Simulation summary

We ran PBEsol (partly with r²SCAN force constants) + T-matrix and Boltzmann transport on In-site Mg in wurtzite InN (-1 charge state, 1 × 10²⁰ defects per cm³, excluding scattering by free carriers, isotropic average) (remark: the same calculation in r2SCAN missed its lab check on dopants that give free carriers; the host's gap nearly or wholly closes in this functional) and found that its phonon thermal conductivity at room temperature with the defect's mass mismatch but unchanged force constants is 68.3 W/mK.
When the transition state in the aqueous oxidation of the Ge-H bond of Ge(SiH3)(OH)2-H (a cluster model of SiGe) by HO2⁻ (3 further explicit waters, etchant at 1 mol/L, one-step oxidation; at this point: Ge-O forms, H-O forms, Ge-H breaks and O-O breaks) is calculated with ωB97M-V/SMD//B3LYP-D4 (remark: probably too high, as this functional overestimates saddles with a long O-O bond), the Ge-H WBO (bond to leaving group) is 0.59, the IAO charge on the central Ge atom is 1.11 e, the IAO charge on the leaving H is -0.08 e and the forming-bond Ge–O Wiberg index is 0.44.
We ran ωB97M-V/SMD//B3LYP-D4 with no outer waters on the change from six-coordinate octahedral [GeF5(H2O)]⁻ to five-coordinate trigonal bipyramidal [GeF5]⁻ in water (both spin singlets) (reaction balanced with liquid water) (remark: not checked against measurements) and found that its standard Gibbs free energy change at 25 °C is 17.4 kJ/mol.
When gaseous Rh(CO)(N2) (name: carbonyl(dinitrogen)rhodium) is calculated with ωB97M-V//ωB97X-D3(BJ), the rhodium 4d content of the orbital vacated by vertical electron removal is 57 %, the rhodium 5s content of the orbital vacated by vertical electron removal is 35 % and the RMS radius of the orbital vacated by vertical ionization is 1.4 angstrom.
We ran HSE06 hybrid DFT on O-site C in ordered Hf0.5Zr0.5O2 [Pc] (polar orthorhombic phase, Hf and Zr in alternate (001) planes, charge +1, spin 1/2, on the O site with 2 Hf and 2 Zr at a mean 2.19 Å, about C1 symmetry, nucleus: O with 2 Hf at 2.13 to 2.23 Å and 2 Zr at 2.15 to 2.24 Å, 2.79 Å from the atom with the most spin) (remark: this charge is never the stable one) and found that its smallest-magnitude principal value of the ¹⁷O hyperfine tensor is -5.17 MHz, its oxygen-17 hyperfine interaction tensor eigenvalue with the middle absolute value is -5.25 MHz, its largest-magnitude principal value of the ¹⁷O hyperfine tensor is -13.9 MHz and its core spin-polarisation contribution to A_iso(¹⁷O) is 2.06 MHz.
We ran r²SCAN with HSE06 band edges on Na on Mg's site in MgAl2O4 spinel [Fd-3m] (with the pure elements as reservoirs) (remark: not checked against measurements) and found that its defect formation energy E^f for a mid-gap Fermi level is 3.31 eV and its favored charge state for the Fermi level at the gap center is -1 e.
We ran r2SCAN meta-GGA on w-ZnO:Sr with Sr at 25% of cation sites (zero stress, one Zn36Sr12O48 SQS supercell, best unconstrained minimum-energy path found for switching 48 f.u.) (remark: not checked against measurements) and found that its energy barrier for polarization reversal is 32.7 meV per formula unit.
When a substitutional C dopant next to a substitutional Sb dopant in Si-I (charge -1, Cs but nearly C3v symmetry, local vibrational mode: the highest of 2) is calculated with r2SCAN meta-GGA, the vibrational frequency in the harmonic approximation is 776 cm-1, the ω_harm (64-site cell, 1 k-point) is 786 cm-1 and the harmonic frequency with ¹³C substituted for ¹²C at the defect C atom is 751 cm-1.